Computed values

| Formula | Case | Theory | Remark | Result |
|---|---|---|---|---|
| acidic Si–O hydrolysis (cluster: SiF3-OSiH3, model for: SiO2, etchant: aq. H3O⁺) | 1 additional explicit water molecule(s), etchant 1 mol/L, associative pathway | ωB97M-V/SMD//B3LYP-D4 | this method missed its lab check; with so few waters the separated reactants lie too high, so the etchant seems too reactive | Gibbs energy of the reactant complex relative to the separated reactants (25 °C) 32.8 kJ/mol; Gibbs energy of the first transition state relative to the separated reactants (Si-O forms, 25 °C) 80.0 kJ/mol; Gibbs energy of the first intermediate relative to the separated reactants (adduct, 25 °C) 73.0 kJ/mol; Gibbs energy of the second transition state relative to the separated reactants (2 H transfers, 25 °C) 105.8 kJ/mol; Gibbs energy of the product complex relative to the separated reactants (25 °C) 59.9 kJ/mol |
| OH⁻ attack on a Zn(OH)(H2O)2-SeH cluster representing ZnSe with Zn–Se bond rupture in aqueous medium | explicit solvation by 3 extra waters, 1 molar etchant, hydrolytic mechanism | PBE0-D3(BJ)/SMD//B3LYP-D4 | this method missed its lab check; includes the metal's uptake of water; the metal may hold too few waters | Gibbs energy of the reactant complex relative to the separated reactants (25 °C) -34.3 kJ/mol; Gibbs energy of the transition state relative to the separated reactants (Zn-O forms and Zn-Se breaks, 25 °C) 12.5 kJ/mol; Gibbs energy of the product complex relative to the separated reactants (25 °C) 2.4 kJ/mol |